Calculated properties

Within DFT (r2SCAN), B3Al2Sb5 [No. 5] is found to have a formation energy of 0.22 eV per atom.
ScMn6Sn4Ge2 [No. 191] was studied in PET-OMat-S (machine-learned potential), where its formation energy equals -0.24 eV per atom.
PbNi2TlF9 [No. 15] was studied in PBE+U, where its formation energy equals -2.33 eV per atom.
Within r2SCAN+rVV10, CoNiSn4 [No. 123] (remark: doubtful: it includes the strain energy of another functional's geometry) is found to have a formation energy of -0.12 eV per atom.
Within revPBE, L12 CuNi3 is found to have a formation energy of 0.04 eV per atom.
Within DFT-LDA, Cd3Zn2S5 [No. 139] is found to have a formation energy of -0.64 eV per atom.
CuAsBr4 [C2/m] was studied in r2SCAN+D3(BJ) (remark: doubtful: it includes the strain energy of another functional's geometry), where its formation energy equals -0.53 eV per atom.
LuRuB [P-62m] was studied in DFT (PBEsol) (remark: doubtful), where its formation energy equals -0.41 eV per atom.